HSE06+D3(BJ) run on Sn4SSe7 (Cm), sheet, 2 layers (remark: doubtful) finished: IP = 6.49 eV
r²SCAN run on Pb2 Se1 Sn1 Te2(112̄0) slab (P3m1, no. 156), t_film = 6.7 Å finished: IP = 4.67 eV
r²SCAN run on Na2PdCl6, sheet finished: IP = 8.20 eV
HSE06+D3 run on S2 Se1 Te1 W2 (Cm, no. 8), 2D sheet, thickness 1 layer (remark: doubtful) finished: IP = 5.80 eV
HISS+SOC run on Bi1 S3 Sc1(100) slab (P2₁/m, no. 11), t_film = 6.1 Å finished: IP = 6.70 eV
LDA run on ordered Ba₀.₂Sr₀.₈O(010) slab (C2/m, no. 12), t_film = 7.3 Å finished: IP = 2.69 eV
GGA-PBEsol run on MgBe2P2 (P-3m1), (11-20) surface, 12.7 Å film finished: IP = 4.68 eV
HISS run on Se2 V1, 2D sheet finished: IP = 6.71 eV
HLE16 run on In1 Se3 Y1(100) slab (P2₁/m, no. 11), t_film = 13.9 Å finished: IP = 6.88 eV
r²SCAN run on K2 Ni1 O2(110) slab (I4/mmm, no. 139), t_film = 5.5 Å finished: IP = 4.27 eV
GGA-PBEsol run on Ag1 Cl1(112̄0) slab (R3m, no. 160), t_film = 8.4 Å finished: IP = 6.46 eV [measured: Ag1 Cl1 (Fm-3m): ionisation energy = 7.55 eV (UPS)]
LDA run on S1 Se2 Y2(010) slab (Immm, no. 71), t_film = 5.6 Å finished: IP = 5.90 eV
LDA run on Al2 In3 P1 Sb4(010) slab (Cm, no. 8), t_film = 6.6 Å finished: IP = 4.94 eV
GGA-PBEsol run on F1 O1 Sm1(010) slab (Pnma, no. 62), t_film = 3.7 Å finished: IP = 5.06 eV
HSE run on Ca2Ni3O8 (C2/m), (110) surface, 5.0 Å film finished: IP = 6.33 eV
HSE run on ordered Mg₀.₅Zn₀.₅Se(010) slab (Pmc2₁, no. 26), t_film = 21.3 Å finished: IP = 6.48 eV
HSE run on ordered Bi₂Se₀.₅Te₂.₅(010) slab (C2/m, no. 12), t_film = 4.3 Å finished: IP = 5.19 eV
r²SCAN+D4 run on Cd2Hg3STe4 (Cm), (010) surface, 4.5 Å film finished: IP = 5.48 eV
r²SCAN run on As3 Bi1 Se6(100) slab (P2₁/m, no. 11), t_film = 21.9 Å finished: IP = 5.34 eV
HSE12s run on Fe5 O8(100) slab (C2/m, no. 12), t_film = 9.5 Å (remark: doubtful: this k-mesh is coarse for a metal) finished: IP = 5.86 eV
LDA run on HfTeHI (R3m), sheet, 1 layer (remark: doubtful) finished: IP = 4.35 eV
LDA run on O4 Sn1 Zr1(001) slab (C2/c, no. 15), t_film = 3.8 Å finished: IP = 7.21 eV
TASK run on Ag1 S2 Y1(001) slab (C2/m, no. 12), t_film = 12.2 Å finished: IP = 5.39 eV
HISS+SOC run on ZrO2 (C2/m), (010) surface, 10.4 Å film finished: IP = 7.29 eV